Calculations on MgBeGe2P3Sb (space group P1) with DFT-PBEsol yield a B_0 of 68 GPa.
With HSE12, we obtain for a CsGaBr4(100) slab (space group Pnma) (d_slab = 18.2 Å) (remark: doubtful: it includes the strain energy of another functional's geometry) a specific surface energy of 0.06 J/m2.